Computed values

Within r²SCAN, Hf5ZrIn6 (Immm) is found to have a hafnium 5d density of states at the Fermi energy per eV per hafnium atom of 0.89, a zirconium 4d density of states at the Fermi energy per eV per zirconium atom of 0.92, an indium 5s density of states at the Fermi energy per eV per indium atom of 0.023 and an indium 5p density of states at the Fermi energy per eV per indium atom of 0.18.

Within r²SCAN, CaPdPtIn2 (P4/nmm, #129) is found to have a calcium 3d density of states at the Fermi energy per eV per calcium atom of 0.39, a palladium 4d density of states at the Fermi energy per eV per palladium atom of 0.16, a platinum 5d density of states at the Fermi energy per eV per platinum atom of 0.29, an indium 5s density of states at the Fermi energy per eV per indium atom of 0.062 and an indium 5p density of states at the Fermi energy per eV per indium atom of 0.54.

Within r²SCAN, Pt5In (C2/m, #12) is found to have a platinum 5d density of states at the Fermi energy per eV per platinum atom of 1.06, an indium 5s density of states at the Fermi energy per eV per indium atom of 0.051 and an indium 5p density of states at the Fermi energy per eV per indium atom of 0.13.

Within r²SCAN+rVV10, Ba6AsSe2Br3 (C2/m, #12) is found to have a barium 5d density of states at the Fermi energy per eV per barium atom of 0.61, an arsenic 4s density of states at the Fermi energy per eV per arsenic atom of 0.001, an arsenic 4p density of states at the Fermi energy per eV per arsenic atom of 0.044, a selenium 4p density of states at the Fermi energy per eV per selenium atom of 0.027 and a bromine 4p density of states at the Fermi energy per eV per bromine atom of 0.027.

Within r²SCAN, Fe2RhIr3 (Cmcm, #63) is found to have an iron 3d density of states at the Fermi energy per eV per iron atom of 0.58, a rhodium 4d density of states at the Fermi energy per eV per rhodium atom of 0.60 and an iridium 5d density of states at the Fermi energy per eV per iridium atom of 0.43.

Ti5Sn2Sb (Pbam) was studied in r²SCAN, where its titanium 3d density of states at the Fermi energy per eV per titanium atom equals 0.85, its tin 5s density of states at the Fermi energy per eV per tin atom equals 0.010, its tin 5p density of states at the Fermi energy per eV per tin atom equals 0.12, its antimony 5s density of states at the Fermi energy per eV per antimony atom equals 0.014 and its antimony 5p density of states at the Fermi energy per eV per antimony atom equals 0.071.

TaMnNi (Imma, #74) was studied in r²SCAN, where its tantalum 5d density of states at the Fermi energy per eV per tantalum atom equals 1.29, its manganese 3d density of states at the Fermi energy per eV per manganese atom equals 0.67 and its nickel 3d density of states at the Fermi energy per eV per nickel atom equals 0.84.

Within r²SCAN, TlNiUS3 (Cmcm, #63) is found to have a thallium 6s density of states at the Fermi energy per eV per thallium atom of 0.001, a thallium 6p density of states at the Fermi energy per eV per thallium atom of 0.018, a nickel 3d density of states at the Fermi energy per eV per nickel atom of 0.39, a uranium 6d density of states at the Fermi energy per eV per uranium atom of 0.073, a uranium 5f density of states at the Fermi energy per eV per uranium atom of 0.91 and a sulfur 3p density of states at the Fermi energy per eV per sulfur atom of 0.057.